a Ge dangling bond (backed by two Ge and one O) with Sb in place of the Ge near the interface of GeO2 on Ge(001), 0.8 Å into the Ge from interface 1 / r2SCAN (remark: one site in one model; shallow levels aren't counted) / charge state stable for all Fermi levels in the Ge band gap: 0.00 e
missing O atom near the interface of an Al2O3 film on Ge(001), interface 1: Al2O3/top Ge(001) face, depth into amorphous Al2O3: 6.0 Å, site coordination: 3 Al / r2SCAN (remark: one site in one model; shallow levels aren't counted; includes a wider rearrangement of the stack; a lower structure may be missing) / charge state stable for all Fermi levels in the Ge band gap: 2 e